When dicarbonyl(methylcyclopentadienyl)(nitrosyl)molybdenum adsorbed on a full inhibitor layer of aniline (bound by aniline → C6H6N* + ½ H2; 2.6 per nm²) on clean Mo(110) (lateral cell area: 1.54 nm²) is calculated with rev-vdW-DF2//r²SCAN+rVV10 (remark: not checked against measurements), the molecular adsorption energy (negative if bound) is -0.62 eV. We ran transition-state theory on r²SCAN+rVV10 on the reaction Ru(EtCp)2 → C14H17Ru* + H* (by C-H scission; Ru(EtCp)2 = bis(ethylcyclopentadienyl)ruthenium) at a full inhibitor layer of acetylacetone (enol) (bound by Hacac + OH* → C5H7O2* + H2O; 2.5 per nm²), less one molecule per cell, on disordered RuO2 layer on Ru(0001), with 3.8 OH per nm² (a model of ruthenium's native oxide) (1.57 nm² cell, gas at 10 Pa) (remark: not checked against measurements; one patch of a glass that a learned potential made; the product can fall back, so it assumes a further step that takes 1 s; with estimated vibrations) and found that its log10 of the net turnover frequency in s⁻¹ at 150 °C, neglecting competing reactions is -9.2, its log10 of the net turnover frequency in s⁻¹ at 250 °C, neglecting competing reactions is -10.0 and its log10 of the net turnover frequency in s⁻¹ at 350 °C, neglecting competing reactions is -10.7. When H2O adsorbed on a full inhibitor layer of ethanol (bound by EtOH + OH* → C2H5O* + H2O; 3.4 per nm²) on a-MoO3 with 4.1 OH/nm² (Mo native oxide model) (lateral cell area: 1.46 nm²) is calculated with r²SCAN+rVV10 (remark: one patch of a glass that a learned potential made), the Δμ per cell on adsorption (positive for positive end outward) is 0.08 e Å, the zero-point correction to the adsorption energy, ΔE_ZPE is 0.12 eV and the entropy change upon adsorption within the harmonic approximation, T = 250 °C, p = 1 bar is -148 J/(mol K). We ran transition-state theory on HSE06-D3(BJ)//r²SCAN+rVV10 on dicobalt hexacarbonyl tert-butylacetylene adsorbed on a full inhibitor layer of (dimethylamino)trimethylsilane (bound by SiMe3(NMe2) + H* → SiC3H9* + C2H7N; 2.8 per nm²), less one molecule per cell, on non-crystalline SiO2 with 4.1 surface OH groups per square nanometer (1.45 nm² supercell, gas pressure 10 Pa) (remark: not checked against measurements; one patch of a glass that a learned potential made; the slab has a lower form; with estimated vibrations) and found that its common logarithm of the fraction of sites occupied by the intact molecule at equilibrium at 250 °C, disregarding reactions is -6.8. When the reaction [CH3O3S]* + Ru(tmm)(CO)3 → [CH3O3S]Ru(tmm)(CO)2* + CO (Ru(tmm)(CO)3 = tricarbonyl(trimethylenemethane)ruthenium) at a full inhibitor layer of methanesulfonic acid (bound by MeSO3H → CH3SO3* + ½ H2; 5.4 per nm²), less one molecule per cell, on clean Cu(111) (1.48 nm² supercell, gas pressure 10 Pa) is calculated with transition-state theory on r²SCAN+rVV10 (remark: not checked against measurements; the reference layer relaxed to a lower form; with estimated vibrations), the log10 of the first-order rate constant for desorption of the gaseous product in s⁻¹ at 250 °C is 11.8 and the log10 of the reaction probability per surface collision at 250 °C is -17.1. When bis(cyclopentadienyl)cobalt adsorbed on a full inhibitor layer of acetylacetone (enol) (bound by Hacac → C5H7O2* + ½ H2; 2.5 per nm²) on clean Ru(0001) (lateral cell area: 1.57 nm²) is calculated with transition-state theory on rev-vdW-DF2//r²SCAN+rVV10 (remark: not checked against measurements; with estimated vibrations), the Arrhenius desorption activation energy of the intact molecule at 250 °C is 0.79 eV, the lg(k_des/s⁻¹), molecular desorption, T = 150 °C is 7.1, the lg(k_des/s⁻¹), molecular desorption, T = 250 °C is 8.9 and the lg(k_des/s⁻¹), molecular desorption, T = 350 °C is 10.1. When the reaction O-H* + ZnEt2 → O-ZnEt* + C2H6 (ZnEt2 = diethylzinc) at a full inhibitor layer of butanethiol (bound by BuSH + OH* → C4H9S* + H2O; 3.3 per nm²) on amorphous HfO2 with 6.7 OH per nm² (1.19 nm² cell) is calculated with r²SCAN+rVV10 (remark: not checked against measurements; one patch of a glass that a learned potential made), the ETS relative to the separated reactants is -0.28 eV, the transition-state energy relative to the adsorbed state is 0.39 eV, the shift of the transition-state energy by the inhibitor, inhibited less uninhibited surface, each at its best site is 0.18 eV, the reaction energy before product desorption, relative to the separated reactants is -1.76 eV and the reaction energy between isolated reactants and isolated products is -1.55 eV. We ran HSE06-D3(BJ)//r²SCAN+rVV10 on the reaction O-H* + MoO2Cl2 → O-MoOCl2(OH)* on GaN(0001) with 0.75 ML OH + 0.25 ML H2O on the surface Ga atoms (lateral cell area: 1.05 nm²) (remark: r2SCAN+rVV10 missed its lab check on barriers; other bonds change too; the polar slab has an unscreened field; the slab has a lower form) and found that its ETS relative to the separated reactants is -0.81 eV.